DFT-r2SCAN predicts that N on P's site next to interstitial H in zinc-blende GaP in F-43m (charge -1, C2v symmetry, atom: the defect's N, with 4 Ga and 1 H as neighbours) (remark: the cell may be too small) has a largest eigenvalue of the on-site force-constant matrix (all other atoms held fixed) of 14.1 eV/Å², an on-site IFC (intermediate axis, other atoms fixed) of 13.8 eV/Å² and an on-site IFC (softest axis, other atoms fixed) of 8.38 eV/Å². DFT-r2SCAN gives V_Zn–N_O in wurtzite ZnO (charge +1, C1 symmetry, atom: the defect's N, with 1 O and 3 Zn as neighbours) (remark: the defect's name may not fit its relaxed structure) a largest eigenvalue of the on-site force-constant matrix (all other atoms held fixed) of 59.5 eV/Å², an on-site IFC (intermediate axis, other atoms fixed) of 6.01 eV/Å² and an on-site IFC (softest axis, other atoms fixed) of 5.30 eV/Å². DFT-r2SCAN gives P on Ge's site next to a vacancy of Si in zinc-blende SiGe in F-43m (an ordered alloy, charge +1, C3v symmetry, atom: the defect's P, with 3 Si as neighbours) a largest eigenvalue of the on-site force-constant matrix (all other atoms held fixed) of 12.3 eV/Å², an on-site IFC (intermediate axis, other atoms fixed) of 12.3 eV/Å² and an on-site IFC (softest axis, other atoms fixed) of 5.12 eV/Å². DFT-r2SCAN predicts that N on C's site next to N on C's site in C in Fd-3m (charge +1, D3d symmetry, atom: one of the defect's two N, with 3 C as neighbours) has a largest eigenvalue of the on-site force-constant matrix (all other atoms held fixed) of 44.5 eV/Å², an on-site IFC (intermediate axis, other atoms fixed) of 44.1 eV/Å² and an on-site IFC (softest axis, other atoms fixed) of 30.5 eV/Å². DFT-r2SCAN predicts that C on P's site next to a vacancy of P in zinc-blende InP in F-43m (charge +2, Cs symmetry, atom: the defect's C, with 4 In as neighbours) has a largest eigenvalue of the on-site force-constant matrix (all other atoms held fixed) of 14.2 eV/Å², an on-site IFC (intermediate axis, other atoms fixed) of 12.2 eV/Å² and an on-site IFC (softest axis, other atoms fixed) of 9.35 eV/Å². DFT-r2SCAN gives Si_Al–B_Al in 2H-AlN (charge 0, C1 symmetry, atom: the defect's B, with 3 N as neighbours) a largest eigenvalue of the on-site force-constant matrix (all other atoms held fixed) of 20.4 eV/Å², an on-site IFC (intermediate axis, other atoms fixed) of 20.2 eV/Å² and an on-site IFC (softest axis, other atoms fixed) of 13.0 eV/Å². DFT-r2SCAN predicts that V_O–Al_Si in hafnon (HfSiO₄) (charge +1, Cs symmetry, atom: the defect's Al, with 4 O as neighbours) has a largest eigenvalue of the on-site force-constant matrix (all other atoms held fixed) of 47.8 eV/Å², an on-site IFC (intermediate axis, other atoms fixed) of 27.1 eV/Å² and an on-site IFC (softest axis, other atoms fixed) of 11.5 eV/Å². DFT-r2SCAN predicts that Hᵢ–C_O in HfO₂ in No. 29 (charge +1, at a 3-fold site of O, C1 symmetry, atom: the defect's H, with 1 C and 1 Hf as neighbours) has a largest eigenvalue of the on-site force-constant matrix (all other atoms held fixed) of 32.2 eV/Å², an on-site IFC (intermediate axis, other atoms fixed) of 5.22 eV/Å², an on-site IFC (softest axis, other atoms fixed) of 2.63 eV/Å² and a H − D isotopic difference in harmonic zero-point vibrational energy (ZPVE) of 88 meV. DFT-r2SCAN gives Hᵢ–V_O in cubic Y₂O₃ in No. 206 (charge -1, C1 symmetry, atom: the defect's H, with 4 Y and 6 O as neighbours) a largest eigenvalue of the on-site force-constant matrix (all other atoms held fixed) of 4.69 eV/Å², an on-site IFC (intermediate axis, other atoms fixed) of 4.57 eV/Å², an on-site IFC (softest axis, other atoms fixed) of 3.73 eV/Å² and a H − D isotopic difference in harmonic zero-point vibrational energy (ZPVE) of 58 meV. DFT-r2SCAN predicts that interstitial F next to interstitial H in CaF2 in Fm-3m (charge 0, C3v symmetry, atom: the defect's F, with 1 H, 8 F and 3 Ca as neighbours) has a largest eigenvalue of the on-site force-constant matrix (all other atoms held fixed) of 37.9 eV/Å², an on-site IFC (intermediate axis, other atoms fixed) of 6.60 eV/Å² and an on-site IFC (softest axis, other atoms fixed) of 6.51 eV/Å². DFT-r2SCAN predicts that Hᵢ–Mg_B in zinc-blende BN (charge 0, nearly C3v symmetry, atom: the defect's H, with 1 N as neighbours) has a largest eigenvalue of the on-site force-constant matrix (all other atoms held fixed) of 45.7 eV/Å², an on-site IFC (intermediate axis, other atoms fixed) of 4.27 eV/Å², an on-site IFC (softest axis, other atoms fixed) of 4.19 eV/Å² and a H − D isotopic difference in harmonic zero-point vibrational energy (ZPVE) of 99 meV. DFT-r2SCAN gives Al on Hf's site next to C on O's site in HfZrO4 in Pc (polar orthorhombic phase, Hf and Zr in alternate (001) planes, charge +3, at a 3-fold site of O, C1 symmetry, atom: the defect's Al, with 4 O, 1 C, 1 Hf and 1 Zr as neighbours) a largest eigenvalue of the on-site force-constant matrix (all other atoms held fixed) of 30.2 eV/Å², an on-site IFC (intermediate axis, other atoms fixed) of 24.4 eV/Å² and an on-site IFC (softest axis, other atoms fixed) of 14.3 eV/Å².